First-principles data

WC predicts that hexagonal Li2AuP (P63/mmc, #194) has a density of electronic states g(E) within roughly 0.4 eV on either side of the Fermi level of 0.075 states/eV per atom. PBEsol predicts that Ta7W (Im-3m) has a density of electronic states g(E) within roughly 0.4 eV on either side of the Fermi level of 1.182 states/eV per atom. PBE gives Cl_S (next to 1 Ta and 2 W) in a sheet of TaWS4 (4.17% Cl doping) a density of electronic states g(E) within roughly 0.4 eV on either side of the Fermi level of 0.360 states/eV per atom. BLYP predicts that C15 TaV2 has a density of electronic states g(E) within roughly 0.4 eV on either side of the Fermi level of 1.304 states/eV per atom. PBEsol predicts that P_N in rhombohedral TiTaCN (R3m, #160) (14.3% P doping) has a density of electronic states g(E) within roughly 0.4 eV on either side of the Fermi level of 0.337 states/eV per atom. r2SCAN gives P_As in filled skutterudite LaOs4As12 (on 1 of 24 sublattice sites) a density of electronic states g(E) within roughly 0.4 eV on either side of the Fermi level of 0.292 states/eV per atom. PBEsol gives monoclinic Sn3Ge4C3 (Cm, #8) (remark: doubtful) a density of electronic states g(E) within roughly 0.4 eV on either side of the Fermi level of 0.096 states/eV per atom. MS2 predicts that P substituting for O (next to 2 Ru and 1 W) in WRuO4 (Cmmm) (25% P) has a density of electronic states g(E) within roughly 0.4 eV on either side of the Fermi level of 0.453 states/eV per atom. r2SCAN predicts that neutral Ti_Co (site 1 of 3) in tetragonal MgTiCo6C2 (P4/mmm, #123) (supercell of 40 atoms) has a density of electronic states g(E) within roughly 0.4 eV on either side of the Fermi level of 0.683 states/eV per atom. r2SCAN gives N_O (site 1 of 4) in tetragonal KLaFeTaO6 (P4mm, #99) (16.7% N doping) (remark: not the ground state) a density of electronic states g(E) within roughly 0.4 eV on either side of the Fermi level of 0.142 states/eV per atom, a DOS spin polarization near EF of 23.88 %, a net μ_spin per cell of 3.851 μ_B and a maximum site-projected spin moment of 3.057 μ_B. PBEsol predicts that Nb_Zr (site 2 of 3) in monoclinic Zr2TiN3 (P2/m, #10) (12.5% Nb doping) has a density of electronic states g(E) within roughly 0.4 eV on either side of the Fermi level of 0.384 states/eV per atom. r2SCAN predicts that neutral V_Sb in hexagonal ordered NiAs0.5Sb0.5 (P-6m2, #187) (supercell of 32 atoms) has a density of electronic states g(E) within roughly 0.4 eV on either side of the Fermi level of 0.538 states/eV per atom. PBEsol gives neutral Cu_Ir in tetragonal IrCuAl4 (I422, #97) (supercell of 24 atoms) a density of electronic states g(E) within roughly 0.4 eV on either side of the Fermi level of 0.391 states/eV per atom. optB88-vdW predicts that Hf substituting for Ti in TiSnS4 (P2/m) (1 in 4) has a density of electronic states g(E) within roughly 0.4 eV on either side of the Fermi level of 0.167 states/eV per atom. PBEsol gives Cu_Co in orthorhombic Co2NiSi6 (Immm, #71) (25% Cu doping) a density of electronic states g(E) within roughly 0.4 eV on either side of the Fermi level of 0.201 states/eV per atom. revTPSS predicts that Ge substituting for Si in NaAlSi (P4/nmm) (1 in 8) has a density of electronic states g(E) within roughly 0.4 eV on either side of the Fermi level of 0.144 states/eV per atom. rev-vdW-DF2 predicts that tetragonal FeS (iron monosulfide) (P4/nmm, #129) has a density of electronic states g(E) within roughly 0.4 eV on either side of the Fermi level of 0.598 states/eV per atom. r²SCAN+rVV10 predicts that Hf2WTi2C5 (R3m) has a density of electronic states g(E) within roughly 0.4 eV on either side of the Fermi level of 0.211 states/eV per atom. LDA gives PbSiGe2 (P-4m2) a density of electronic states g(E) within roughly 0.4 eV on either side of the Fermi level of 0.130 states/eV per atom. RPBE predicts that tetragonal TiRhCoAl (P4mm, #99) has a density of electronic states g(E) within roughly 0.4 eV on either side of the Fermi level of 0.694 states/eV per atom. r2SCAN gives monoclinic Ti6TaVC4 (Cm, #8) a density of electronic states g(E) within roughly 0.4 eV on either side of the Fermi level of 0.601 states/eV per atom. PBE+D3(BJ) gives As_Te in monoclinic ordered PtSSe0.5Te0.5 (Pm, #6) (on 1 of 4 sublattice sites) a density of electronic states g(E) within roughly 0.4 eV on either side of the Fermi level of 0.254 states/eV per atom. r²SCAN+rVV10 predicts that PdAsSe (P213) has a density of electronic states g(E) within roughly 0.4 eV on either side of the Fermi level of 0.429 states/eV per atom. PBEsol predicts that orthorhombic Zr (zirconium) (Cmcm, #63) has a density of electronic states g(E) within roughly 0.4 eV on either side of the Fermi level of 1.129 states/eV per atom.